Interstitial H in wurtzite GaN (P63mc) (charge +1, C3v symmetry) was studied in HSE06 at r2SCAN's lattice, where its length of the defect's H-N bond equals 1.006 angstrom.
The Mg_{Si}–H_{i} complex in beta-Si3N4 (charge -1, C1 symmetry) was studied in PBEsol at r2SCAN's lattice (remark: further local modes may be missing), where its length of the defect's H-N bond equals 1.065 angstrom and its d(H···N) from the defect H to the closest acceptor it faces equals 1.694 angstrom.